At the r²SCAN+D4 level, the point defect I_{Te} in monoclinic AlCuSTe in No. 9 (sublattice concentration 1/10) shows a substitutional energy of 1.78 eV.
At the SevenNet-0 (machine-learned potential) level, the point defect Te_{Cu} in stannite SnZnCu2Se4 (sublattice concentration 1/8) shows a substitutional energy of 1.32 eV.
According to rVV10, Se substituting for S (site 4 of 5) in Hf2TaS5Te in P3m1 (1 in 20) has a substitutional energy of 0.68 eV.
At the HSE06 hybrid DFT level, the point defect In_{Ga} in tetragonal GaRh2CaSi in No. 107 (sublattice concentration 1/5) shows a substitutional energy of 0.92 eV.
At the DFT (PBEsol) level, the point defect S_{Sb} in tetragonal Ga4GeSb2Se in No. 121 (sublattice concentration 1/10) (remark: doubtful) shows a substitutional energy of -0.73 eV.
At the r2SCAN meta-GGA level, the point defect Ge_{Si} (site 1 of 5) in monoclinic Ni4CoSi10 in No. 12 (sublattice concentration 1/30) shows a substitutional energy of 0.62 eV.
According to DFT (PBEsol), the point defect Ti_{Hf} in trigonal TaHfN2 in No. 164 (sublattice concentration 1/9) has a substitutional energy of -0.35 eV.
According to DFT (PBEsol), the point defect Ir_{Pt} in cubic Pt3Yb in No. 221 (sublattice concentration 1/24) (remark: doubtful: the reference from which the result counts may be unsound) has a substitutional energy of 0.66 eV.
At the DFT (PBEsol) level, the point defect Fe_{Ni} in trigonal Ni2Rh7 in No. 162 (sublattice concentration 1/6) shows a substitutional energy of -0.41 eV.
According to HSE06 hybrid DFT, the point defect Au_{Mo} in trigonal MoP in No. 156 (sublattice concentration 1/18) (remark: doubtful) has a substitutional energy of 3.86 eV.
According to r2SCAN meta-GGA, the point defect N_{O} (next to 3 Ga) in monoclinic Ga2InScO6 in No. 8 (sublattice concentration 1/18) has a substitutional energy of 4.41 eV.
According to DFT (PBEsol), the point defect In_{Ga} (4-fold site) in orthorhombic Ga3Pt4Y2Si in No. 21 (sublattice concentration 1/9) (remark: doubtful: it relaxed to a cell whose proportions differ from the given one's by over 8%) has a substitutional energy of 1.09 eV.
According to DFT-LDA, the point defect S_{P} (site 2 of 5) in monoclinic Ga2In4P5As in No. 8 (sublattice concentration 1/15) (remark: doubtful: it includes the strain energy of another functional's geometry) has a substitutional energy of -0.06 eV.
According to MACE-MPA-0+D3(BJ) (machine-learned potential), the point defect Cd_{In} (site 1 of 2) in orthorhombic AlGaIn4As6 in No. 21 (sublattice concentration 1/8) has a substitutional energy of 0.35 eV.
At the SG4 level, the point defect Sb_{Ge} in monoclinic Au3BaGe in No. 12 (sublattice concentration 1/6) (remark: doubtful: it includes the strain energy of another functional's geometry) shows a substitutional energy of 0.21 eV.
According to MACE-MPA-0 (machine-learned potential), Pb substituting for Ag (6-fold site) in BaAg2Bi2 in P-1 (1 in 12) has a substitutional energy of 0.50 eV.
At the PET-MAD-S 1.6 (machine-learned potential) level, the point defect F_{N} in c-Zr3N4 (sublattice concentration 1/16) shows a substitutional energy of -2.11 eV.
According to vdW-DF2, Pb substituting for Ga (site 1 of 2) in InCu3Ga4O8 in Pmm2 (1 in 8) has a substitutional energy of 3.51 eV.
At the SevenNet-l3i5 (machine-learned potential) level, Ge substituting for Al in LiHfPtAl in F-43m (1 in 8) shows a substitutional energy of 0.49 eV.
According to r2SCAN meta-GGA, the point defect Y_{Ba} in hexagonal Rh3BaGe2 in No. 191 (sublattice concentration 1/6) has a substitutional energy of -0.60 eV.
At the r2SCAN meta-GGA level, the point defect Cr_{Y} in triclinic Y2C3N6 in No. 2 (sublattice concentration 1/6) shows a substitutional energy of 5.48 eV.
According to DFT (PBEsol), the point defect Bi_{Cd} in rhombohedral Zn2Hg2CdS5 in No. 160 (sublattice concentration 1/4) (remark: doubtful) has a substitutional energy of 2.13 eV.
At the MACE-MPA-0 (machine-learned potential) level, substitutional vanadium on the Si site in 3C-SiC in No. 216 (sublattice concentration 1/27) shows a substitutional energy of 2.14 eV.
At the HSE06 hybrid DFT level, Zn substituting for Ga (next to 8 Ga and 1 Ge) in Ga8Ge in C2/m (1 in 24) (remark: doubtful) shows a substitutional energy of 0.04 eV.
At the r²SCAN+SOC level, the point defect In_{Sn} in tetragonal Hg3SnSe4 in No. 121 (sublattice concentration 1/4) (remark: doubtful: it includes the strain energy of another functional's geometry) shows a substitutional energy of -0.82 eV.
According to DFT (PBEsol), the point defect Cd_{B} in hexagonal LiBC in No. 194 (sublattice concentration 1/18) has a substitutional energy of 7.91 eV.
At the HSE06 hybrid DFT level, Cl substituting for Te (site 2 of 2) in Pd13Te3 in Fd-3m (1 in 6) shows a substitutional energy of 2.29 eV.
According to r²SCAN+SOC, the point defect Ta_{Ag} in tetragonal AgTi2 in No. 139 (sublattice concentration 1/9) (remark: doubtful: it includes the strain energy of another functional's geometry) has a substitutional energy of 1.12 eV.
At the DFT-LDA level, Sb substituting for S (next to 1 In, 2 Mg and 1 Sc) in MgScInS4 in Imma (1 in 16) (remark: doubtful: it includes the strain energy of another functional's geometry) shows a substitutional energy of 3.36 eV.
According to MACE-MPA-0 (machine-learned potential), Ba substituting for Zr in Zr2Si in I4/mcm (1 in 16) has a substitutional energy of 3.92 eV.
According to BEEF-vdW, the point defect Bi_{Pb} (site 2 of 5) in monoclinic Sn2Pb5Se2Te5 in No. 8 (sublattice concentration 1/15) (remark: doubtful: it includes the strain energy of another functional's geometry) has a substitutional energy of 1.07 eV.
At the HSE06 hybrid DFT level, the point defect Bi_{Te} in orthorhombic HfCu2Rb2Te4 in No. 21 (sublattice concentration 1/16) shows a substitutional energy of 2.12 eV.